Calculated properties

Calculations on PdAg₂Bi in F4̄3m, No. 216 with r2SCAN meta-GGA (remark: metallic, and in good metals electrons carry most of the heat) yield a bulk/shear modulus ratio of 7.51, a longitudinal speed of sound of 3.20 km s⁻¹, a S-wave velocity V_S of 1.07 km s⁻¹, an average sound velocity of 1.22 km s⁻¹, a Θ_D of 136 K and a glass limit of κ_lat of 0.41 W/mK. Calculations on LaPd₄Au in Cmmm, No. 65 with r2SCAN meta-GGA (remark: metallic, and in good metals electrons carry most of the heat) yield a bulk/shear modulus ratio of 2.90, a longitudinal speed of sound of 4.23 km s⁻¹, a S-wave velocity V_S of 2.06 km s⁻¹, an average sound velocity of 2.31 km s⁻¹, a Θ_D of 258 K and a glass limit of κ_lat of 0.65 W/mK. With r2SCAN+U, we obtain for CrMoO₃ in R3̄, No. 148 a bulk/shear modulus ratio of 2.38, a longitudinal speed of sound of 7.44 km s⁻¹, a S-wave velocity V_S of 3.86 km s⁻¹, an average sound velocity of 4.32 km s⁻¹, a Θ_D of 582 K and a glass limit of κ_lat of 1.7 W/mK. Calculations on La2SnSb in Cmcm with r2SCAN+rVV10 (remark: metallic, and in good metals electrons carry most of the heat) yield a bulk/shear modulus ratio of 1.92, a longitudinal speed of sound of 3.90 km s⁻¹, a S-wave velocity V_S of 2.16 km s⁻¹, an average sound velocity of 2.41 km s⁻¹, a Θ_D of 222 K and a glass limit of κ_lat of 0.44 W/mK. Calculations on BiRh₃O₆ in Cmmm, No. 65 with r2SCAN meta-GGA (remark: metallic, and in good metals electrons carry most of the heat) yield a bulk/shear modulus ratio of 2.47, a longitudinal speed of sound of 6.18 km s⁻¹, a S-wave velocity V_S of 3.17 km s⁻¹, an average sound velocity of 3.55 km s⁻¹, a Θ_D of 464 K and a glass limit of κ_lat of 1.3 W/mK. Calculations on Ta₂Fe₃Si in P6₃/mmc, No. 194 with r2SCAN meta-GGA (remark: metallic, and in good metals electrons carry most of the heat) yield a bulk/shear modulus ratio of 1.59, a longitudinal speed of sound of 5.61 km s⁻¹, a S-wave velocity V_S of 3.28 km s⁻¹, an average sound velocity of 3.64 km s⁻¹, a Θ_D of 459 K and a glass limit of κ_lat of 1.2 W/mK. With r2SCAN meta-GGA, we obtain for Mg2Se3O8 in C2/c a bulk/shear modulus ratio of 1.48, a longitudinal speed of sound of 4.68 km s⁻¹, a S-wave velocity V_S of 2.79 km s⁻¹, an average sound velocity of 3.09 km s⁻¹, a Θ_D of 378 K and a glass limit of κ_lat of 0.96 W/mK. With r2SCAN meta-GGA, we obtain for MgSn₃ in Pm3̄m, No. 221 (remark: metallic, and in good metals electrons carry most of the heat) a bulk/shear modulus ratio of 4.21, a longitudinal speed of sound of 3.29 km s⁻¹, a S-wave velocity V_S of 1.40 km s⁻¹, an average sound velocity of 1.58 km s⁻¹, a Θ_D of 160 K and a glass limit of κ_lat of 0.39 W/mK. With r2SCAN meta-GGA, we obtain for cubic antiperovskite Ca₃SnN (remark: metallic, and in good metals electrons carry most of the heat) a bulk/shear modulus ratio of 1.49, a longitudinal speed of sound of 5.52 km s⁻¹, a S-wave velocity V_S of 3.29 km s⁻¹, an average sound velocity of 3.64 km s⁻¹, a Θ_D of 379 K and a glass limit of κ_lat of 0.82 W/mK. Calculations on Y₂MoO₃(SeO₃)₃ in P1̄, No. 2 with r2SCAN meta-GGA yield a bulk/shear modulus ratio of 1.96, a longitudinal speed of sound of 5.30 km s⁻¹, a S-wave velocity V_S of 2.92 km s⁻¹, an average sound velocity of 3.25 km s⁻¹, a Θ_D of 410 K and a glass limit of κ_lat of 1.1 W/mK. Calculations on ZnSnAs₂ in R3m, No. 160 with r2SCAN+rVV10 yield a bulk/shear modulus ratio of 1.88, a longitudinal speed of sound of 4.36 km s⁻¹, a S-wave velocity V_S of 2.44 km s⁻¹, an average sound velocity of 2.71 km s⁻¹, a Θ_D of 276 K and a glass limit of κ_lat of 0.60 W/mK. Experimentally, ZnSnAs2 (I-42d) has a transverse speed of sound of 2.49 km/s. Experimentally, ZnSnAs2 (chalcopyrite, I-42d) has a Debye temperature of 271 K (calorimetric, 0 K value, low-temperature specific heat). Calculations on Ba2RhTaO6 in Fm-3m with r2SCAN meta-GGA yield a bulk/shear modulus ratio of 1.73, a longitudinal speed of sound of 6.21 km s⁻¹, a S-wave velocity V_S of 3.55 km s⁻¹, an average sound velocity of 3.94 km s⁻¹, a Θ_D of 495 K and a glass limit of κ_lat of 1.3 W/mK. Calculations on SmCrO₄ in I4₁22, No. 98 with r2SCAN+U yield a bulk/shear modulus ratio of 2.94, a longitudinal speed of sound of 6.02 km s⁻¹, a S-wave velocity V_S of 2.91 km s⁻¹, an average sound velocity of 3.27 km s⁻¹, a Θ_D of 405 K and a glass limit of κ_lat of 1.1 W/mK. With r2SCAN meta-GGA, we obtain for Cu₃Ti₃S₈ in R3̄m, No. 166 (remark: metallic, and in good metals electrons carry most of the heat) a bulk/shear modulus ratio of 3.38, a longitudinal speed of sound of 5.79 km s⁻¹, a S-wave velocity V_S of 2.66 km s⁻¹, an average sound velocity of 3.00 km s⁻¹, a Θ_D of 343 K and a glass limit of κ_lat of 0.91 W/mK. Calculations on UReB₃ in P6₃/mmc, No. 194 with r2SCAN meta-GGA (remark: metallic, and in good metals electrons carry most of the heat) yield a bulk/shear modulus ratio of 1.28, a longitudinal speed of sound of 6.18 km s⁻¹, a S-wave velocity V_S of 3.82 km s⁻¹, an average sound velocity of 4.21 km s⁻¹, a Θ_D of 558 K and a glass limit of κ_lat of 1.5 W/mK. Calculations on stannite-type Cu₂FeGeSe₄ with r2SCAN meta-GGA yield a bulk/shear modulus ratio of 2.45, a longitudinal speed of sound of 4.38 km s⁻¹, a S-wave velocity V_S of 2.25 km s⁻¹, an average sound velocity of 2.52 km s⁻¹, a Θ_D of 269 K and a glass limit of κ_lat of 0.64 W/mK. With r2SCAN meta-GGA, we obtain for KHSi₂O₅ in Pnma, No. 62 a bulk/shear modulus ratio of 1.53, a longitudinal speed of sound of 5.43 km s⁻¹, a S-wave velocity V_S of 3.21 km s⁻¹, an average sound velocity of 3.56 km s⁻¹, a Θ_D of 446 K and a glass limit of κ_lat of 1.2 W/mK. With r2SCAN meta-GGA, we obtain for LaAg7Al5 in Imm2 (remark: metallic, and in good metals electrons carry most of the heat) a bulk/shear modulus ratio of 2.45, a longitudinal speed of sound of 4.51 km s⁻¹, a S-wave velocity V_S of 2.32 km s⁻¹, an average sound velocity of 2.60 km s⁻¹, a Θ_D of 295 K and a glass limit of κ_lat of 0.74 W/mK. Calculations on Ti2VCo3 in P-3m1 with r2SCAN meta-GGA (remark: metallic, and in good metals electrons carry most of the heat) yield a bulk/shear modulus ratio of 2.05, a longitudinal speed of sound of 6.41 km s⁻¹, a S-wave velocity V_S of 3.49 km s⁻¹, an average sound velocity of 3.89 km s⁻¹, a Θ_D of 494 K and a glass limit of κ_lat of 1.4 W/mK. With r2SCAN meta-GGA, we obtain for V₃Fe₂Ga₂ in R3̄m, No. 166 (remark: metallic, and in good metals electrons carry most of the heat) a bulk/shear modulus ratio of 1.79, a longitudinal speed of sound of 5.47 km s⁻¹, a S-wave velocity V_S of 3.09 km s⁻¹, an average sound velocity of 3.44 km s⁻¹, a Θ_D of 437 K and a glass limit of κ_lat of 1.2 W/mK. With r2SCAN+rVV10, we obtain for Y₆SbSe₅ in C2/m, No. 12 (remark: metallic, and in good metals electrons carry most of the heat) a bulk/shear modulus ratio of 2.08, a longitudinal speed of sound of 4.77 km s⁻¹, a S-wave velocity V_S of 2.58 km s⁻¹, an average sound velocity of 2.88 km s⁻¹, a Θ_D of 295 K and a glass limit of κ_lat of 0.65 W/mK. Calculations on AlTe in R3̄m, No. 166 with r2SCAN+rVV10 yield a bulk/shear modulus ratio of 1.59, a longitudinal speed of sound of 3.36 km s⁻¹, a S-wave velocity V_S of 1.97 km s⁻¹, an average sound velocity of 2.18 km s⁻¹, a Θ_D of 206 K and a glass limit of κ_lat of 0.41 W/mK. Calculations on 3R-Ta₂CS₂ in R3̄m, No. 166 with r2SCAN+rVV10 (remark: metallic, and in good metals electrons carry most of the heat) yield a bulk/shear modulus ratio of 1.56, a longitudinal speed of sound of 3.88 km s⁻¹, a S-wave velocity V_S of 2.28 km s⁻¹, an average sound velocity of 2.53 km s⁻¹, a Θ_D of 298 K and a glass limit of κ_lat of 0.74 W/mK. Calculations on TlIn₃F₁₀ in Pmma, No. 51 with r2SCAN meta-GGA yield a bulk/shear modulus ratio of 1.87, a longitudinal speed of sound of 3.77 km s⁻¹, a S-wave velocity V_S of 2.10 km s⁻¹, an average sound velocity of 2.34 km s⁻¹, a Θ_D of 284 K and a glass limit of κ_lat of 0.74 W/mK.